| formula | symmetry | system | method | result |
|---|---|---|---|---|
| Mo2SeS3 | - | sheet, -1.6% biaxial strain in its plane | GFN1-xTB (tight binding) | lowest optical phonon at the zone centre (negative if imaginary) 110.6 cm⁻¹ |
| hexagonal La2O3 | P-3m1 | [1-100] axis strained uniaxially by +1.5% | MACE-MPA-0 (machine-learned potential) | lowest optical phonon at the zone centre (negative if imaginary) 89.74 cm⁻¹ |
| trigonal Te | P3221 | -4.5% uniaxial strain along [1-100] | r²SCAN+rVV10 | lowest optical phonon at the zone centre (negative if imaginary) 82.17 cm⁻¹ |
| sinoite (Si2N2O) | - | uniaxial [100] strain of +2%, laterally clamped | PET-MAD-S 1.6+D3(BJ) (machine-learned potential) | lowest optical phonon at the zone centre (negative if imaginary) 184.2 cm⁻¹ |
| HgCu2O4 | I4_1/amd | - | SevenNet-0 (machine-learned potential) | lowest optical phonon at the zone centre (negative if imaginary) 41.62 cm⁻¹ |
| TaNbP2 | Pmm2 | - | DFT (PBEsol) | lowest optical phonon at the zone centre (negative if imaginary) 123.5 cm⁻¹ |
| Pb6SSe5 | Cm | - | PET-OMAD-S (machine-learned potential) | lowest optical phonon at the zone centre (negative if imaginary) 16.36 cm⁻¹ |
| In2Cd3O6 | R3m | - | MACE-MPA-0 (machine-learned potential) | lowest optical phonon at the zone centre (negative if imaginary) 34.61 cm⁻¹ |
| AlInAsSb | P3m1 | - | DFT (PBEsol) | lowest optical phonon at the zone centre (negative if imaginary) 40.47 cm⁻¹ |
| GaIn2PSb2 | I-4m2 | [001] axis strained uniaxially by +2% | optB86b-vdW | lowest optical phonon at the zone centre (negative if imaginary) 39.48 cm⁻¹ |
| Ti2SrPbO6 | P4/mmm | - | PET-OMAD-S (machine-learned potential) | lowest optical phonon at the zone centre (negative if imaginary) -123.8 cm⁻¹ |
| MgCdZn2S4 | P3m1 | -3% uniaxial strain along [0001] | DFT (PBEsol) | lowest optical phonon at the zone centre (negative if imaginary) 39.23 cm⁻¹ |
| HfSeS | P-3m1 | (0001)-plane biaxial strain: +3% | PBE+D3(BJ) | lowest optical phonon at the zone centre (negative if imaginary) 16.40 cm⁻¹ |
| ZnPbSe2 | P3m1 | - | PET-MAD-S 1.6 (machine-learned potential) | lowest optical phonon at the zone centre (negative if imaginary) 21.12 cm⁻¹ |
| GaLiC | P6_3/mmc | - | DFT (PBE) | lowest optical phonon at the zone centre (negative if imaginary) -43.78 cm⁻¹; mean electronic relative permittivity 11.24; long-wavelength refractive index (mean over directions) 3.352 |
| Zn2CdMgO4 | Amm2 | - | MACE-MPA-0+D3(BJ) (machine-learned potential) | lowest optical phonon at the zone centre (negative if imaginary) 38.59 cm⁻¹ |
| Mg4SiGe | R-3m | -0.8% biaxial strain in the (0001) plane | DFT (PBE) | lowest optical phonon at the zone centre (negative if imaginary) 100.3 cm⁻¹ |
| scheelite-type ReNaO4 | - | (001)-plane biaxial strain: +2.4% | DFT (PBEsol) | lowest optical phonon at the zone centre (negative if imaginary) 77.91 cm⁻¹; mean electronic relative permittivity 3.042; long-wavelength refractive index (mean over directions) 1.744 |
| rutile (TiO2) | - | - | r2SCAN meta-GGA | lowest optical phonon at the zone centre (negative if imaginary) 110.2 cm⁻¹ |
| CSi3 | P3m1 | - | DFT (PBEsol) | lowest optical phonon at the zone centre (negative if imaginary) 130.7 cm⁻¹ |
| VAlO4 | P6_3mc | - | SevenNet-l3i5 (machine-learned potential) | lowest optical phonon at the zone centre (negative if imaginary) -34.51 cm⁻¹ |
| Mg2HgZnS4 | P4mm | - | DFT (PBEsol) | lowest optical phonon at the zone centre (negative if imaginary) -54.82 cm⁻¹ |
| TlLiCl3 | Fm-3m | - | MACE-MPA-0 (machine-learned potential) | lowest optical phonon at the zone centre (negative if imaginary) -173.6 cm⁻¹ |
| ZrSi5C6 | P31m | - | PET-OMAD-S+D3(BJ) (machine-learned potential) | lowest optical phonon at the zone centre (negative if imaginary) 181.6 cm⁻¹ |